Simulation summary

HISS run on CuNbB (space group P-62m) finished: N(E) within ~0.2 eV of E_F = 0.321 states/eV per atom
DFT (r2SCAN) run on Ti2NiPt (space group P4mm) finished: N(E) within ~0.2 eV of E_F = 1.169 states/eV per atom, mean Fermi velocity ⟨v_F⟩ = 2.467 10⁵ m/s
DFT (PBEsol) run on Ta2Se3 (space group P21/m) finished: N(E) within ~0.2 eV of E_F = 0.379 states/eV per atom
rev-vdW-DF2 run on Pd3Pt4Si (space group I4/mmm) finished: N(E) within ~0.2 eV of E_F = 1.016 states/eV per atom